DFT results

SiO₂/4H-SiC structure (polar faces) after nitridation, Si atom (bonded to 3 O at 1.64 to 1.65 Å and 1 Si at 2.48 Å; 1.4 Å from the defect's centre; 5.4 Å into the amorphous SiO2 from the interface at the C face (000-1) of 4H-SiC) at an O vacancy (charge 0; 4.3 Å into the amorphous SiO2 from the interface at the C face (000-1) of 4H-SiC) in a stack; HSE06 hybrid DFT (remark: one small model of the interface); IAO atomic charge of silicon in the electronic ground state: 1.39 e